Formula & Symmetry & Case & Functional & Remark & Result & measured \\
\hline
ordered Mg$_{0.125}$Zn$_{0.875}$O & I$\bar{4}$m2, tetragonal & - & HSE06 hybrid DFT & - & calculated widest gap near the Fermi level 2.651 eV; calculated gap between filled and empty levels 2.651 eV & - \\
Pt$_4$Pd$_5$Zn & Pmmm, orthorhombic & - & HSE06 hybrid DFT & - & density of states within about 0.2 eV of the Fermi level 0.947 states/eV per atom & - \\
ZrAgAl & P$\bar{6}$m2, hexagonal & - & SevenNet-0 (machine-learned potential) & doubtful: it relaxed to a cell whose proportions differ from the given one's by over 8% & shear modulus (Hill average) 30.16 GPa; Young's modulus (Hill average) 82.33 GPa; elastic constant C11 143.5 GPa; elastic constant C12 90.14 GPa; elastic constant C13 81.91 GPa; elastic constant C33 123.5 GPa & - \\
KCO$_2$H(100) surface & Cmcm, orthorhombic & 8.8 Å film & HISS & - & ionization potential 8.71 eV & - \\
AuCoS2 & P2/c & neutral S-on-Au antisite, 32-atom cell, from the pure elements & r2SCAN meta-GGA & - & formation energy 0.89 eV & - \\
CsRbTlSb(100) surface & Imm2, orthorhombic & 4.6 Å film & GGA-PBEsol & - & electron affinity 1.28 eV & - \\
Ca2Ag & - & (10-10) film, about 7 Å thick, with La for the outermost Ca & SCAN+rVV10 & - & work function 2.86 eV & - \\
YHf4Ru5 & P4/mmm & - & N12 & doubtful: it includes the strain energy of another functional's geometry & formation energy -0.70 eV per atom & - \\
CoNiGe & Pmc2$_1$, orthorhombic & neutral Ni-site vacancy (VNi) (next to 4 Co, 5 Ge and 4 Ni), 24-atom cell & r2SCAN meta-GGA & - & density of states within about 0.4 eV of the Fermi level 0.774 states/eV per atom & - \\
NbVMo$_2$B$_4$(010) surface & Amm2, orthorhombic & 7.9 Å film & HSE06 hybrid DFT & - & calculated band gap 0.00 eV & - \\
Ru5Rh & C2/m & (001) surface, 8.5 Å film & r²SCAN+rVV10 & - & work function 5.13 eV & - \\
Zn$_2$SiO$_4$-V & - & - & HSE06 hybrid DFT & - & formation energy -2.06 eV per atom & Zn2SiO4 (R-3): formation enthalpy -1636.7 kJ/mol (298 K) \\
MgGeO$_3$ & P2$_1$/m, monoclinic & - & r²SCAN+rVV10 & - & mean electron effective mass 0.39 electron masses & - \\
orthorhombic TlBr & - & neutral Br-site vacancy (VBr), 24-atom cell & vdW-DF-cx & doubtful: the moment doesn't fit the electron count, so bands are partly filled on this k-mesh & calculated widest gap near the Fermi level 1.448 eV; calculated gap between filled and empty levels 0.000 eV & undoped TlBr (cubic, Pm-3m): band gap 2.68 eV (298 K) \\
Sc$_4$RuCu$_2$Ga(10$\bar{1}$0) surface & R$\bar{3}$m, rhombohedral & 6.6 Å film & HSE06 hybrid DFT & - & calculated band gap 0.00 eV & - \\
BaVS$_3$ & - & (110)-oriented slab, about 11 Å thick, with O for the outermost S & GGA-PBEsol & - & mean distance to the nearest neighbour 2.300 Å; height between the outermost atoms 8.699 Å; distance from a replaced site to the nearest atom of the rest of the film 1.722 Å & - \\
LaCoIrGe$_2$ & I$\bar{4}$m2, tetragonal & - & DFT-LDA & doubtful: it includes the strain energy of another functional's geometry & formation energy -0.71 eV per atom & - \\
ZrRhCuIn & - & (110) film, about 9 Å thick & vdW-DF-cx & - & density of states within about 0.2 eV of the Fermi level 0.713 states/eV per atom & - \\
HfSTe & P2$_1$/m, monoclinic & - & HSE06+D3(BJ) & - & calculated widest gap near the Fermi level 0.310 eV; calculated gap between filled and empty levels 0.310 eV & - \\
Sr$_2$Pd$_6$Sn & C2/m, monoclinic & - & GGA-PBEsol & - & elastic Debye temperature 246.5 K & - \\
Li$_5$PbNb$_2$O$_8$ & P2, monoclinic & middle pair & HSE06 hybrid DFT & - & calculated widest gap near the Fermi level 2.586 eV; calculated gap between filled and empty levels 0.334 eV & - \\
V3W & Fm-3m & neutral V-on-W antisite, 32-atom cell & GGA-PBEsol & doubtful: the average over energy may be far from the value at the Fermi level itself, and can even change the other way & density of states within about 0.4 eV of the Fermi level 1.364 states/eV per atom & - \\
La6IrSn2 & P-62m & - & PET-OMat-S (machine-learned potential) & - & elastic constant C44 20.25 GPa; Poisson's ratio (Hill average) 0.367; longitudinal speed of sound in a polycrystal 2.995 km/s; transverse speed of sound in a polycrystal 1.372 km/s; elastic Debye temperature 145.7 K & - \\
InCuHfSe3 & Cmcm & Pb substituting for In, 1 in 6 & GGA-PBEsol & - & substitution energy 0.44 eV & - \\